Calculated properties

Crystal, System, Functional, Remark, Result
a Si dangling bond (backed by two Ge and one Si) with added H near the interface of HfO2/SiO2 on Si0.75Ge0.25(001) strained to Si, "0.6 Å into the Si0.75Ge0.25 from interface 4, the lower (001) face of Si0.75Ge0.25 against SiO2", HSE06 hybrid DFT, one site in one model, total spin moment in charge state 0 0.00 μ_B
V_N near the Si₃N₄/Al₀.₂₅Ga₀.₇₅N interface on the polar faces of Al₀.₂₅Ga₀.₇₅N, "1.4 Å into the amorphous Si3N4 from interface 2, the N face, (000-1), of Al0.25Ga0.75N against Si3N4, at a site bonded to 3 Si", HSE06 hybrid DFT, one site in one model, total spin moment in charge state +1 0.00 μ_B; smallest Si-Si interatomic distance across the vacant site (charge state +1) 2.38 Å
O vacancy with 2 added Cl atoms near the amorphous SiO₂/amorphous InGaZnO₄ interface, 0.8 Å into the amorphous InGaZnO4 from interface 1, HSE06 hybrid DFT, one site in one model; its depth differs with its charge, total spin moment in charge state +2 0.00 μ_B
O vacancy close to the interface of polar 4H-SiC surfaces with nitrided SiO₂, "4.3 Å into the amorphous SiO2 from interface 2, the C face, (000-1), of 4H-SiC against nitrided SiO2, at a site bonded to 2 Si", HSE06 hybrid DFT, one site in one model, "total spin moment in charge state +1 1 μ_B; smallest Si-Si interatomic distance across the vacant site (charge state +1) 4.42 Å; max. Hirshfeld spin per atom (Si, q = +1) 0.68 μ_B"